First-principles data

With DD-PBE0 on HSE06 geometries, we obtain for a complex of a N-for-O substitution and a vacancy on the O sublattice in α-Al2O3 (charge +2, spin 1/2, about C1 symmetry, nucleus: O with 4 Al at 1.83 to 2.03 Å, 2.78 Å from the atom with the most spin) an isotropic part of the ¹⁷O hyperfine tensor of -9.94 MHz, an anisotropic ¹⁷O hyperfine coupling constant b (A∥ = a + 2b) of -5.10 MHz, a C_Q(¹⁷O) of 2.25 MHz and an atomic spin population (Voronoi partitioning) of 0.028 electrons.